Computed values

Q: What does LC-ωPBE give for a near-interface Si dangling bond with three C back-bonds at SiO₂/4H-SiC(112̄0) (0.8 Å into the 4H-SiC from interface 2, total charge 0, reaction: Si• + H2 → Si-H + H) (remark: one path at one site in one model; the H2 is bound to the site; the same calculation in HSE06 missed its lab check)?
A: The energy of the initial state relative to the neutral dangling bond alone and H2 in the gas is 1.23 eV, the energy of the transition state relative to the neutral dangling bond alone and H2 in the gas is 1.29 eV, the energy of the final state relative to the neutral dangling bond alone and H2 in the gas is 1.18 eV and the reaction energy from separated reactants to separated products is 0.75 eV.

Q: What does r2SCAN+rVV10 give for a Si dangling bond (three O back bonds) near the SiO₂/Si(001) interface (model 3) (3.6 Å into the amorphous SiO2 from interface 2, total charge 0, reaction: Si• + H2 → Si-H + H) (remark: one path at one site in one model; the same calculation in HSE06 missed its lab check)?
A: The energy of the initial state relative to the neutral dangling bond alone and H2 in the gas is -0.10 eV, the energy of the transition state relative to the neutral dangling bond alone and H2 in the gas is 0.37 eV, the energy of the final state relative to the neutral dangling bond alone and H2 in the gas is 0.29 eV and the reaction energy from separated reactants to separated products is 0.42 eV.

Q: What does HISS give for a Ga DB backed by three N atoms near the interface of Si₃N₄ with the polar faces of GaN (0.6 Å into the GaN from interface 1, the Ga face, (0001), of GaN against Si3N4, total charge 0, reaction: Ga• + H2 → Ga-H + H) (remark: one path at one site in one model; the released atom ends up bonded, not free; not checked against measurements)?
A: The energy of the initial state relative to the neutral dangling bond alone and H2 in the gas is 0.69 eV, the energy of the transition state relative to the neutral dangling bond alone and H2 in the gas is 1.30 eV, the energy of the final state relative to the neutral dangling bond alone and H2 in the gas is -0.13 eV and the reaction energy from separated reactants to separated products is 1.06 eV.

Q: What does r²SCAN give for a Ge dangling bond backed by two Si and one Ge near the interface of SiO₂ on relaxed Si₀.₇₅Ge₀.₂₅(001) (0.9 Å into the Si0.75Ge0.25 from interface 1, total charge 0, reaction: Ge• + H2 → Ge-H + H) (remark: one path at one site in one model; the released atom ends up bonded, not free; an end point may not be fully relaxed; the same calculation in HSE06 missed its lab check)?
A: The energy of the initial state relative to the neutral dangling bond alone and H2 in the gas is 0.00 eV, the energy of the transition state relative to the neutral dangling bond alone and H2 in the gas is 1.27 eV, the energy of the final state relative to the neutral dangling bond alone and H2 in the gas is 0.75 eV and the reaction energy from separated reactants to separated products is 1.36 eV.

Task: estimate the r²SCAN result for the •Si≡Si3 defect near the HfSiO₄/Si(001) interface (0.6 Å into the Si from interface 1, the upper (001) face of Si against HfSiO4, total charge 0, reaction: Si• + H2 → Si-H + H) (remark: one path at one site in one model; the released atom ends up bonded, not free; the same calculation in HSE06 missed its lab check).
Answer: energy of the initial state relative to the neutral dangling bond alone and H2 in the gas 0.07 eV, energy of the transition state relative to the neutral dangling bond alone and H2 in the gas 1.11 eV and reaction energy from separated reactants to separated products 1.24 eV